Simulation summary

Crystal; Method; Remark; Electron barrier height [eV]; Hole barrier height [eV]
cubic TaC(100) on a rhombohedral RbDyS2(11-20) substrate; r2SCAN+rVV10 with HSE06 band edges; "this method failed a lab check: a barrier's change between two metals on one substrate; 4f levels left out"; 0.79; 2.35
NiSb contact on 4H-SiC(0001); r2SCAN with HSE06 band edges; this method failed its lab check; 1.14; 2.00